DFT results

Crystal; Space group; Case; Functional; Remark; Result
rhombohedral Cd4HgS5 (11-20); R3m; film thickness 8.4 Å; LDA; -; theoretical bandgap energy 1.3 eV
CuSnO2; P4mm; -; PBE+D3(BJ); doubtful; unit-cell edge length c 4.085 Å
orthorhombic HfZrO4 (hafnium zirconate); Pmmn; (010) face, film thickness 7.2 Å; PBE; -; electron affinity (EA) 2.4 eV
rhombohedral HfNbCN (11-20); R3m; film thickness 6.3 Å; PBEsol; -; E_surf 3.2 J/m²
AgCuAl; Imm2; -; LDA; doubtful: it includes the strain energy of another functional's geometry; ΔEf -0.1 eV/atom
orthorhombic LaAu (010); Cmcm; film thickness 22.7 Å; PBEsol; -; N(E) within ~0.2 eV of EF 0.870 states/eV per atom
hexagonal K6ZnS4; P63mc; As on the S site (7-fold site), 12.5% As substitution; PBEsol; -; "total spin moment per cell 1 Bohr magnetons; maximum local spin moment 0.258 Bohr magnetons"
monoclinic TaS3; P21/m; Se substituting for S (site 6 of 9), 1 in 36; r2SCAN; -; N(E) within ~0.4 eV of EF 0.116 states/eV per atom
orthorhombic AsN (arsenic mononitride); Cmc21; sheet, 3 layers thick; rev-vdW-DF2; -; electron affinity (EA) 3.7 eV
tetragonal Pb2CuTeO6; I4/m; P on the O site (1-fold site), 1 of 30 replaced; PBEsol; -; substitutional energy 4.0 eV
hexagonal RuIr (11-20); P-6m2; film thickness 4.1 Å; BLYP; doubtful: it includes the strain energy of another functional's geometry; E_surf 2.2 J/m²
monoclinic Zr5C3Si2; C2/m; -; LDA; -; "a 5.682 Å; length of lattice vector b 3.281 Å; unit-cell edge length c 16.15 Å"
trigonal Mo2SSe2Te; P3m1; I on the S site, 1 of 4 replaced; HSE06; doubtful; total spin moment per cell 1 Bohr magnetons
rhombohedral Al4C2Si (11-20); R-3m; film thickness 3.6 Å; r2SCAN; -; electron affinity (EA) 3.6 eV
cubic ZnCd3O4; P-43m; neutral missing Zn atom, relative to the pure elements, supercell of 32 atoms; MACE-MPA-0 (machine-learned potential); -; E_form 4.9 eV
rhombohedral Zr3Si3N8; R3; neutral missing Zr atom, relative to the pure elements, supercell of 28 atoms; PET-OMat-S (machine-learned potential); -; E_form 10.6 eV